Simulation summary

Calculations on the (110) surface of Ta8Sn (I4/mmm) (13.9 Å film) with r2SCAN+SOC yield a computed band gap of 0.00 eV.

With HSE06+D3, we obtain for a freestanding sheet of HfS2Se2Zr (P2_1/m, no. 11) (1-layer-thick film) a computed band gap of 1.49 eV.

Calculations on the (110) facet of Ag2Cu (Fmmm, no. 69) (slab thickness = 7.6 Å) with HSE06 yield a computed band gap of 0.00 eV.

With r2SCAN+D3(BJ)-ATM, we obtain for LaRhSn2 (Cmcm, no. 63) a computed band gap of 0.00 eV.